Calculated properties

Formula  System  Method  Remark  Core-level O 1s binding energy (from the vacuum level of the adsorbate-free surface, calibrated to one measured line) [eV]  Core-level O 1s binding-energy shift (relative to the substrate's own line) [eV]
clean monoclinic HfO2(001) surface  O atom (in C6H15O3Si; bonded to C and Si, and to Hf of the surface; O-C 1.49 Å, O-Si 1.70 Å, O-surface Hf 2.26 Å) of reacted Si(OEt)4 (split into C6H15O3Si (on Hf and O) and C2H5O (on Hf)), coverage 0.95 per nm²  HSE06 ΔSCF on r2SCAN+rVV10 geometries  its lab check passed, but had no case like this; the surface is metastable, as it has a lower form; other products may be lower  539.47  3.42
low-cristobalite SiO2(101) covered with OCH3 at an areal density of 4.9 nm⁻²  surface O atom (bonded to C and Si, and to Al of the adsorbate; 0.9 Å below the adsorbate-free surface's top heavy atom) beside reacted AlMe2Cl (split into CH3AlCl (on O) and C2H6 (with CH3 from the slab, with no bond to the surface)), coverage 0.61 per nm²  PBEsol ΔSCF on r2SCAN+rVV10 geometries  its lab check passed, but had no case like this; other products may be lower  538.50  1.64